Task: estimate the r2SCAN result for SrMg2(AsO4)2 in P-1, #2.
Answer: elastic constant (C45) -0.8 GPa, elastic constant (C46) -1.5 GPa and elastic constant (C56) 5.9 GPa

Q: What does r2SCAN give for Zr4Rh5Ir in C2/m, #12?
A: The elastic constant (C44) is 68.2 GPa, the elastic constant (C55) is 68.6 GPa, the elastic constant (C66) is 72.4 GPa, the elastic constant (C15) is 13.8 GPa, the elastic constant (C25) is 13.4 GPa and the elastic constant (C35) is -14.1 GPa.

Q: What does r2SCAN give for Ba3Ca4Sn4 in Immm, #71?
A: The elastic constant (C44) is 16.1 GPa, the elastic constant (C55) is 21.7 GPa and the elastic constant (C66) is 30.2 GPa.

Task: estimate the r2SCAN+rVV10 result for Ba2Zn2Sb3 in C2/m, #12.
Answer: elastic constant (C46) -2.8 GPa

Task: estimate the r2SCAN+rVV10 result for MgCd4Te5 in R3m.
Answer: elastic constant (C11) 63.6 GPa, elastic constant (C12) 32.6 GPa, elastic constant (C13) 28.6 GPa, elastic constant (C33) 66.8 GPa, elastic constant (C44) 11.7 GPa and elastic constant (C14) -5.3 GPa

Task: estimate the r2SCAN result for SrYGa in Cmcm, #63.
Answer: elastic constant (C11) 71.8 GPa, elastic constant (C12) 16.1 GPa, elastic constant (C13) 21.3 GPa, elastic constant (C22) 34.2 GPa, elastic constant (C23) 10.2 GPa and elastic constant (C33) 77.1 GPa

Q: What does r2SCAN give for Sr2Zn2O2TeS in P3m1?
A: The elastic constant (C11) is 109 GPa, the elastic constant (C12) is 48.6 GPa, the elastic constant (C13) is 35.7 GPa, the elastic constant (C33) is 82.8 GPa, the elastic constant (C44) is 29.1 GPa and the elastic constant (C14) is 3.0 GPa.

Task: estimate the r2SCAN result for Cr2CN in Pmm2, #25.
Answer: elastic constant (C11) 917 GPa, elastic constant (C12) 131 GPa, elastic constant (C13) 128 GPa, elastic constant (C22) 639 GPa, elastic constant (C23) 140 GPa and elastic constant (C33) 684 GPa

Q: What does r2SCAN give for Pd2Pt3 in I4/mmm, #139?
A: The elastic constant (C11) is 343 GPa, the elastic constant (C12) is 157 GPa, the elastic constant (C13) is 198 GPa, the elastic constant (C33) is 279 GPa, the elastic constant (C44) is 76.8 GPa and the elastic constant (C66) is 40.5 GPa.

Task: estimate the r2SCAN result for MoB2O6 in C2, #5.
Answer: elastic constant (C44) 21.5 GPa, elastic constant (C55) 54.8 GPa, elastic constant (C66) 43.5 GPa, elastic constant (C15) 10.6 GPa, elastic constant (C25) 3.2 GPa and elastic constant (C35) 5.4 GPa

Task: estimate the r2SCAN result for Sr2AgO2F in R-3m.
Answer: elastic constant (C11) 90.6 GPa, elastic constant (C12) 59.3 GPa, elastic constant (C13) 44.6 GPa, elastic constant (C33) 71.6 GPa, elastic constant (C44) 14.0 GPa and elastic constant (C14) -0.9 GPa

Task: estimate the r2SCAN+U result for CaFeO2Cl in C2/m, #12.
Answer: elastic constant (C46) -6.0 GPa